Simulation summary

When the (0001) surface of corundum-type Ti2O3 (R-3c) is calculated with r2SCAN, the WF is 3.37 eV. In the lab, Ti2O3 (R-3c) shows a work function of 3.9 eV (single crystal, (10-12) face, UHV cleaved). When Pd16B3(100) (C2/c) is calculated with r2SCAN, the WF is 4.77 eV. When HfMnSi(112) (Pnma) is calculated with r2SCAN, the WF is 4.22 eV. We ran r2SCAN on the (11-20) surface of NiAs-type PtBi (P63/mmc) and found that its WF is 4.37 eV. We ran r2SCAN on Zr3Al(321) (Pm-3n) and found that its WF is 3.53 eV. When BiNiFeSbS2(10-2) (P2_1) is calculated with r²SCAN+rVV10, the WF is 4.54 eV. We ran r2SCAN on TmHfN2(100) (I4_1/amd) and found that its WF is 1.66 eV. When the (210) surface of SnTe3 (P4/mmm) is calculated with r²SCAN+rVV10, the WF is 4.49 eV. When Pt2PbSb(001) (Pmmn) is calculated with PBEsol, the WF is 4.06 eV. We ran PBEsol on the (0001) surface of BaYS2 (R-3m) and found that its WF is 2.44 eV. When Cs2AgAsTe4(131) (Fddd) is calculated with r²SCAN+rVV10, the WF is 4.24 eV. We ran PBEsol on the (103) surface of SrPd2As2 (I4/mmm) and found that its WF is 3.82 eV.